Crystal  Space group  Case  Method  Remark  Result
a-InGaZnO (In:Ga:Zn = 2:1:3)  -  Zn atom (bonded to 4 O; 3.82 Å from the defect) at interstitial H (charge -1; as H on metal; nearest metals Zn at 1.7 Å, Zn at 1.7 Å, Zn at 2.6 Å, Zn at 2.7 Å and Zn at 3.0 Å)  DFT-r2SCAN  such values missed their lab check; a learned potential made the glass; usually not the lowest form at this charge; includes a lasting rearrangement of the glass  C_Q (e²qQ/h) of ⁶⁷Zn -16.5 MHz; EFG asymmetry parameter η 0.39
one Si atom on free-standing graphene with a single C vacancy whose 3 rim atoms are replaced by N  -  -  RPBE-D3(0) on r²SCAN+rVV10 geometries  barely checked against measurements  binding energy at the most stable site (relative to the free atom, positive if bound) 6.03 eV; lowest-energy-site energy relative to adsorption on the pristine layer -5.60 eV
wurtzite ZnO(10-10) fluorinated to 11.9 F/nm²  -  surface F atom (bonded to 3 Zn; 3.0 Å below the adsorbate-free surface's top heavy atom) beside reacted HF (split into F (on Zn) and H (on O)), surface coverage 0.75 nm⁻²  r²SCAN on r²SCAN+rVV10 geometries  the surface is metastable, as it has a lower form; other products may be lower  ground-state Bader charge of F -0.79 e; final-state Bader charge of F, including the core-hole charge -0.07 e
wurtzite GaN  P63mc  As on N's site next to Mn on Ga's site, charge +1, spin 3/2, about Cs symmetry, nucleus: Ga with 4 N at 1.93 to 1.95 Å, 3.29 Å from the atom with the most spin, mean of 2 alike  DFT-HSE06  the sign means little, as η is near 1  ⁶⁹Ga nuclear quadrupole coupling eQV_zz/h 6.22 MHz; EFG asymmetry parameter η 0.91
ZrSiO4  I41/amd  F on O's site next to La on Zr's site, charge +1, spin 1/2, about C1 symmetry, nucleus: O with 1 Si at 1.65 Å and 1 Zr at 2.11 Å, with the most spin  PBEsol on HSE06 geometries  the defect's images may have set the spin's place  isotropic ¹⁷O hyperfine constant A_iso -32.8 MHz; ¹⁷O anisotropic HFCC A_aniso (A∥ = A_iso + 2A_aniso) -66.7 MHz; quadrupolar coupling constant χ of oxygen-17 -6.11 MHz; Voronoi spin population of the atom 0.420 electrons
tetragonal ZrO2:Ga,V (P42/nmc, 9.38% Ga and 9.38% V relative to all cations)  -  fully relaxed Zr26Ga3V3O64 supercell, one special quasi-random structure  DFT-HSE06  the same calculation in r2SCAN+rVV10 missed its lab check; the tetragonal cell is distorted, and is tetragonal only on average; functionals disagree widely  mean strain-clamped static permittivity, electronic plus ionic 28.7; minimum principal value of the static relative permittivity tensor at fixed strain 18.2; intermediate principal static dielectric constant (strain-clamped) 29.3; ε_max^S (static, largest principal value) 38.5
beta-Ga2O3  C2/m, no. 12  substitutional S impurity at the O site (SO), charge +1, spin 1/2, on the O site with 3 Ga at a mean 1.91 Å, about C1 symmetry, nucleus: O with 4 Ga at 1.89 to 2.12 Å, 2.92 Å from the atom with the most spin  DFT-HSE06  this charge is never the stable one  oxygen-17 hyperfine interaction tensor eigenvalue closest to zero -7.05 MHz; ¹⁷O A-tensor eigenvalue of intermediate magnitude -7.31 MHz; largest-magnitude principal value of the ¹⁷O hyperfine tensor -20.9 MHz; core-polarization contribution to the ¹⁷O isotropic hyperfine coupling constant 3.52 MHz
diamond (C)  -  pair made of a substitutional Ge dopant and a substitutional N dopant (GeC–NC), charge -1, Cs symmetry, local vibrational mode: the only one  PBEsol at r²SCAN's lattice  -  harm. freq. 1450 cm⁻¹
amorphous In-Ga-Zn oxide (In:Ga:Zn = 2:3:1)  -  Ga atom (with a share of the trapped electrons; neighbours O at 1.90, 1.93 and 1.95 Å; nearest metal In at 2.60 Å; 1.97 Å from the defect) at an O vacancy holding one H (charge -1; as H on metal; the missing O was bonded to 1 In, 2 Ga and 1 Zn; nearest metals In at 1.6 Å, Ga at 2.0 Å, Ga at 2.1 Å, Zn at 2.7 Å and Ga at 3.5 Å)  HSE06 on r²SCAN geometries  such values missed their lab check; a learned potential made the glass; it may ionize in a larger cell; metals trap two of the electrons, and in HSE06 such forms are almost never as stable as charge +1  NQCC C_Q for Ga-71 -23.4 MHz; EFG asymmetry parameter η 0.66
Ta  Im-3m  In on Ta's site at the 1/2⟨111⟩ edge dislocation, Burgers vector 1/2⟨111⟩, line along ⟨112⟩, glide plane (110), one defect per 8.0 Å of line  DFT-PBEsol  -  In nearest-neighbour distance in bulk 2.92 Å; Löwdin charge of In in the bulk -0.75 e
aqueous cleavage of the Si-O bond of Si(OH)3-OH by acetic acid  -  3 added explicit waters, c(etchant) = 1 mol/L, along the associative path  r²SCAN-D4/SMD//B3LYP-D4  this method missed its lab check; no saddle was found, so a constrained structure stands in for it  relative Gibbs energy of TS1 (Si-O formation, 25 °C, separated reactants taken as zero) 56.5 kJ/mol
fluorinated MgO(111), with 13.1 bridging F per nm²  -  recoil ejection of O from the surface, O atom 2.18 Å below the topmost atom, with 6 O-Mg bonds to the surface, recoil along the outward surface normal, 0.91 nm² cell, 0 K  HSE06 on r²SCAN geometries  not checked against measurements  E_removal (neutral O to infinite separation, unrelaxed) 9.69 eV
hydroxylated monoclinic HfO2(-111), with 2.3 terminal OH and 2.3 bridging OH per nm²  -  C atom (bonded to 3 H and C; one of 8 alike) of intact adsorbed Hf(OiPr)4, coverage 0.57 per nm²  PBEsol ΔSCF on r²SCAN+rVV10 geometries  not checked against measurements  core-level C 1s binding-energy shift (relative to C bonded to 3 H and C in gaseous Hf(OiPr)4) -0.70 eV
regular Si-O bond near the interface of SiO2 on relaxed Si0.25Ge0.75(001)  -  2.1 Å into the amorphous SiO2 from interface 1, total charge 0, reaction: among the atoms of Si-O + H2, a step that breaks Si-O and H-H and forms Si-H and O-H  r²SCAN+rVV10  one path at one site in one model; not checked against measurements  relative energy of the initial state (zero: separated neutral site and H2 gas molecule) -0.10 eV; final-state energy on the reaction path, measured from the unreacted neutral site and isolated H2 1.81 eV
reaction SiF3-Si(SiH3)3 + OH⁻ (Si-Si cleavage, aqueous, Si cluster model)  -  3 added explicit waters, c(etchant) = 1 mol/L, along the associative path  ωB97M-V/C-PCM//B3LYP-D4  this method missed its lab check; the change with temperature is unreliable  log10 of the pseudo-first-order Eyring rate constant per bond in s⁻¹ at 80 °C and 1 mol/L etchant 6.0
2H-MoSe2 (space group P63/mmc) with Mn replacing 4.17% of the Mo atoms (6.7×10²⁰ cm⁻³)  -  3D bulk layered phase, charge-neutral ordered dopants, undoped r2SCAN+rVV10 cell, mm2 dopant site, no spin-orbit  r²SCAN on r²SCAN+rVV10 geometries  not checked against measurements; another form is close in energy, and other methods may prefer it  lowest majority-spin CBM sublevel shift (doped minus undoped) -0.373 eV; spectral weight carried by the lowest component of the split majority-spin conduction band edge 12 %; ΔE on doping (2nd-lowest sublevel of the split CB edge, majority spin) 0.004 eV; majority-spin weight of the second-lowest level split from the CBM 36 %; change on doping of the energy of the third-lowest level split off the conduction band edge, majority-spin channel 0.060 eV; w_3 of the split conduction band minimum (majority spin) 14 %